DFT-r2SCAN gives Cu<sub>6</sub>GaSn (Pmm2) a ρλ along the worst axis of 9.43 ×10⁻¹⁶ Ω m².
DFT-r2SCAN gives RbSr<sub>2</sub>OsO<sub>5</sub> (Immm) a m<sub>e</sub>* (DOS) of 7.6 m0, an effective density of states in the conduction band at 300 K of 5.3e+20 per cm³, an energy separation to the next conduction band of the same spin of 0.00 eV, a hole mass of 12 m0, a hole density-of-states effective mass of 8.2 m0 and a valence band effective density of states N<sub>v</sub> at 300 K of 5.9e+20 per cm³.
DFT-r2SCAN gives FeCuGe (P4/nmm) a DOS at the Fermi level of 0.49 per eV per atom.
DFT-r2SCAN predicts that YZrZn17 (R3m) has a bulk modulus of 103 GPa.